Simulation summary

We ran HSE06 on r2SCAN+rVV10 geometries on 180° domain wall on (010) in ferroelectric orthorhombic Pca2_1 HfO2 with H substituted for O at the wall (tetragonal order parameter of equal sign on both sides, polar layers in registry, charge q = +1, defect at (0.25, 0.25, 0.25) referred to the nonpolar parent cell, O site (CN 4), 53 Å² of wall per defect, wall moves by O shifting within its tetrahedral cation cage) (remark: not checked against measurements; uncorrected for its images' field, which can attract the wall) and found that its energy barrier for the domain wall to step through the defect in the easier direction is 0.055 eV, its barrier to the wall stepping through the defect in the less favorable direction is 0.426 eV, its overall energy barrier for the domain wall to pass the defect, easier direction is 0.721 eV and its overall DW propagation barrier across the defect site (harder direction) is 0.722 eV.

We ran LDA on r2SCAN+rVV10 geometries on V_O at a (21-30) 180° domain wall in wurtzite ZnO (IDB*-type boundary kinked every 2½ cells, advancing by displacement of its kinks, defect in the 0 charge state, 89 Å² of wall per defect) (remark: not checked against measurements) and found that its energy barrier for the domain wall to step through the defect in the easier direction is 0.392 eV, its barrier to the wall stepping through the defect in the less favorable direction is 0.393 eV, its overall energy barrier for the domain wall to pass the defect, easier direction is 0.633 eV, its overall DW propagation barrier across the defect site (harder direction) is 0.633 eV and its Eb of the pristine domain wall (same wall area) is 0.524 eV.